Within hybrid DFT (HSE06), the barium copper oxide BaCu2O2 (I41/amd) (temperature: 150) is found to have a κL along c at 150 K (HSE06, phonon BTE) of 3.59 W m⁻¹ K⁻¹.